Calculated properties

LaS2 in C2/m | DFT-HSE06 | calculated energy gap: 2.75 eV
InNbO2 in R-3m | DFT-HSE06 | calculated energy gap: 0.00 eV